We ran r2SCAN+rVV10 on one CH4 molecule in non-crystalline SiO2 of normal mass density from a bond-switching simulation (at one cell's lowest site, centred 2.83 Å from the nearest atom of the undisturbed glass, closest contact H to O 2.39 Å, at rest) (remark: the glass is a bond-switching model) and found that its rigid-host harmonic ω_max of the guest is 3190 cm-1, its 2nd largest harmonic wavenumber of the guest species with the host immobilized is 3140 cm-1, its harmonic vibrational frequency of the guest's 3rd highest mode with the glass atoms frozen is 3130 cm-1, its ω_harm of the guest (4th highest mode, fixed host) is 3020 cm-1, its ω_harm of the guest (5th highest mode, fixed host) is 1560 cm-1 and its ω_harm of the guest (6th highest mode, fixed host) is 1540 cm-1.
When the reaction HfI* + H* → Hf* + HI* on Si-terminated HfSi(210) (axes b < c < a) is calculated with optB88-vdW//rev-vdW-DF2 (remark: the same calculation in rev-vdW-DF2 missed its lab check; only an estimate, as no saddle converged), the Ea relative to separately adsorbed reactants is 2.71 eV.
We ran PBE0-D3(BJ)//ωB97X-D3(BJ) on the gas-phase protolysis Ir(MeCp)(chd) + HCl → Ir(chd)Cl + MeCpH (MeCpH: 1-methylcyclopentadiene, chd: 1,3-cyclohexadiene) (remark: the same calculation in ωB97M-V missed its lab check on transition metals' reaction enthalpies) and found that its enthalpy change from reactants to products at 298 K is 101.7 kJ mol⁻¹.
We ran ωB97M(2)//PBE0-D3(BJ) on the gas-phase reaction WOBr4 + NH3 → WOBr3(NH2) + HBr (remark: not checked against measurements) and found that its reaction enthalpy change, ΔH_rxn (298 K) is 24.6 kJ mol⁻¹.